First-principles data

AlN, Ga replacing Al paired with S replacing N, charge 0, spin 1/2, about Cs symmetry, nucleus: Al with 4 N at 1.87 to 1.90 Å, 4.93 Å from the atom with the most spin, mean of 2 alike
functional: DD-PBE0 on HSE06 geometries
aluminum-27 nuclear quadrupole coupling eQV_zz/h: 2.28 MHz
local spin population from Voronoi analysis: 0.009 electrons

α-Al2O3 [R-3c], Ru on Al's site, charge 0, spin 1/2, about C3 symmetry, nucleus: Al with 6 O at 1.85 to 1.97 Å, 2.81 Å from the atom with the most spin, mean of 3 alike
functional: DD-PBE0 on HSE06 geometries
aluminum-27 nuclear quadrupole coupling eQV_zz/h: -1.67 MHz
local spin population from Voronoi analysis: 0.001 electrons